DFT results

DFT (PBE) predicts that YSc2F9 (Cmmm) (remark: doubtful) has an electron band mass of 2.46 m0.
DFT-LDA predicts that Cs2HgI4 (cesium tetraiodomercurate(II)) (P2_1) (remark: doubtful) has an electron band mass of 0.36 m0.
vdW-DF-C09 predicts that Cd3SSe2 (Cm) (uniaxial strain ∥ [001]: -1.5%, transverse dimensions constant) has an electron band mass of 0.08 m0.
PBE+D3(BJ) predicts that AuP2SbSe6 (C2) has an electron band mass of 0.50 m0.
r2SCAN meta-GGA gives Al5P4As (Imm2) (-1% strain applied along the [100] axis) an electron band mass of 0.33 m0.
DFT-LDA gives δ-gallium(II) selenide (P6_3mc) an electron band mass of 0.10 m0. Measurements on GaSe (hexagonal, P63/mmc) find an electron mass of 0.5 m_e (in the basal plane).
DFT (PBE) gives zinc-blende AlP (F-43m) (-0.8% biaxial strain in the (110) plane) (remark: doubtful) an electron band mass of 0.34 m0.
RPBE predicts that BaPbTiSnO6 (P42/mmc) (-2.4% uniaxial strain along [001], other dimensions held) has an electron band mass of 0.87 m0.
DFT (PBE) gives GeSi3O8 (Cmmm) (ε_biax = +0.8% in the (001) plane) an electron band mass of 0.42 m0.
DFT (PBE) predicts that HfSi3O8 (C2/m) has an electron band mass of 0.86 m0.
DFT (PBE) predicts that Cd7S6Se (R3m) ((0001) plane strained biaxially by -1.5%, remaining dimensions unchanged) has an electron band mass of 0.11 m0.
PBE+D3 gives Hg4PbS5 (Imm2) ((100) plane strained biaxially by +2%, remaining dimensions unchanged) an electron band mass of 0.57 m0.
revTPSS gives an ultrathin sheet of GaTe (gallium(II) telluride) (keeping the GaSe lattice) an electron band mass of 0.27 m0.
DFT (PBE) predicts that YScO3 (P6_3/mmc) (under 3 GPa) (remark: doubtful) has an electron band mass of 0.54 m0.
WC gives cubic PTO (remark: doubtful) an electron band mass of 0.65 m0.
MS2 gives NbVTa2O10 (Amm2) (under 20 GPa) (remark: doubtful) an electron band mass of 2.24 m0.
DFT (PBEsol) gives ZrHf3O8 (Pmm2) ((100) plane strained biaxially by +1.6%, remaining dimensions unchanged) an electron band mass of 0.99 m0.
DFT-LDA gives Mg2CdZnS4 (Pm) an electron band mass of 0.18 m0.
DFT (PBE) predicts that LaH2F (P4/mmm) has an electron band mass of 0.85 m0.
PBE+D3(BJ) gives W4S3Se5 (Pm) ([010], [001] shear strain component = +3.6%) (remark: doubtful) an electron band mass of 0.49 m0.
GLLB-SC predicts that SrLi2GeS4 (I-42m) (ε_biax = +1.6% in the (001) plane) has an electron band mass of 0.49 m0.
RPBE predicts that Sn2CaBaO6 (Pm) has an electron band mass of 0.20 m0.
DFT (PBE) gives Na2CO3 (soda ash) (C2/m) (ε_biax = +3% in the (010) plane) an electron band mass of 0.61 m0.
r2SCAN meta-GGA gives CO2 (carbon dioxide) (P6_222) an electron band mass of 1.23 m0.